[r2SCAN+rVV10] ZnAl2SnO6 [Pna2_1, no. 33]: calculated least direct gap = 3.11 eV
[HSE06 hybrid DFT] NaSb [P21/c]: calculated least direct gap = 1.11 eV; vs experiment: band gap 0.82 eV
[r2SCANh] Y2PtZrO6 [C2/m]: calculated least direct gap = 2.79 eV, calculated band gap with spin-orbit coupling = 2.39 eV, density = 6.93 g/cm³, energy above competing phases = 63 meV/atom
[HSE06 hybrid DFT] Sr3MgPtO6 [R-3c, no. 167]: calculated least direct gap = 4.50 eV
[HSE06 hybrid DFT] BaRh2SiS6 [P-1, no. 2]: calculated least direct gap = 2.17 eV, density = 4.19 g/cm³
[HSE06 hybrid DFT] Ag6Au2Te3S [Imm2, no. 44]: calculated least direct gap = 0.94 eV
[r2SCAN+rVV10] AlHTe [Pnma]: calculated least direct gap = 2.66 eV
[r2SCAN+U] LiFeAsO4 [I2_12_12_1, no. 24]: calculated least direct gap = 2.32 eV
[HSE06 hybrid DFT] Ba2BiCoO6 [I4/mmm, no. 139]: calculated least direct gap = 1.31 eV
[HSE06 hybrid DFT] Ca(ClO4)2 [P-3, no. 147]: calculated least direct gap = 8.06 eV
[r2SCAN+U] HoCdMnScO6 [R3, no. 146] (remark: 4f levels left out): calculated least direct gap = 2.69 eV
[r2SCAN meta-GGA] Sr2TeO5 [P2_12_12_1, no. 19]: calculated least direct gap = 3.00 eV